Compound, Symmetry, Functional, Remark, Result
AgIn5Te4Se4, P-42m, r2SCAN meta-GGA, "By 300 K the gap moves by over half of itself, which is too much for a theory of second order", rms displacement of Se along one axis at 0 K 4.6 pm; rms displacement of Se along one axis at 300 K 12.4 pm; rms displacement of Ag along one axis at 0 K 5.3 pm; rms displacement of Ag along one axis at 300 K 17.4 pm; rms displacement of In along one axis at 0 K 4.4 pm; rms displacement of In along one axis at 300 K 12.9 pm
tetragonal LaVO4, I4_1/amd, r2SCAN meta-GGA, -, rms displacement of O along one axis at 0 K 6.3 pm; rms displacement of O along one axis at 300 K 10.7 pm; rms displacement of V along one axis at 0 K 3.9 pm; rms displacement of V along one axis at 300 K 7.8 pm; rms displacement of La along one axis at 0 K 3.3 pm; rms displacement of La along one axis at 300 K 7.7 pm
ZnAl2GeN4, I-42m, r2SCAN meta-GGA, -, rms displacement of Ge along one axis at 0 K 3.2 pm; rms displacement of Ge along one axis at 300 K 5.2 pm
cubic double perovskite Ba2ZnWO6, -, r2SCAN meta-GGA, -, rms displacement of W along one axis at 0 K 2.6 pm; rms displacement of W along one axis at 300 K 5.6 pm
Cu2ZnSiSeS3, Cm, r2SCAN meta-GGA, -, rms displacement of Si along one axis at 0 K 4.7 pm; rms displacement of Si along one axis at 300 K 8.2 pm; rms displacement of S along one axis at 0 K 4.9 pm; rms displacement of S along one axis at 300 K 8.9 pm; rms displacement of Cu along one axis at 0 K 5.2 pm; rms displacement of Cu along one axis at 300 K 12.0 pm
ordered MoSe0.5S1.5, P3m1, r2SCAN meta-GGA, -, rms displacement of S along one axis at 0 K 4.5 pm; rms displacement of S along one axis at 300 K 7.4 pm; rms displacement of Se along one axis at 0 K 3.6 pm; rms displacement of Se along one axis at 300 K 7.3 pm; rms displacement of Mo along one axis at 0 K 3.1 pm; rms displacement of Mo along one axis at 300 K 6.4 pm
ZnTiO3, Cmc21, r2SCAN meta-GGA, -, rms displacement of O along one axis at 0 K 5.6 pm; rms displacement of O along one axis at 300 K 8.5 pm; rms displacement of Ti along one axis at 0 K 4.2 pm; rms displacement of Ti along one axis at 300 K 7.7 pm; rms displacement of Zn along one axis at 0 K 4.5 pm; rms displacement of Zn along one axis at 300 K 9.5 pm
β-CaB4O7, -, r2SCAN meta-GGA, -, rms displacement of B along one axis at 0 K 4.8 pm; rms displacement of B along one axis at 300 K 5.8 pm; rms displacement of O along one axis at 0 K 4.8 pm; rms displacement of O along one axis at 300 K 6.4 pm; rms displacement of Ca along one axis at 0 K 5.3 pm; rms displacement of Ca along one axis at 300 K 9.3 pm
BiMg2InO6, R3, r2SCAN meta-GGA, -, rms displacement of Bi along one axis at 0 K 2.6 pm; rms displacement of Bi along one axis at 300 K 5.5 pm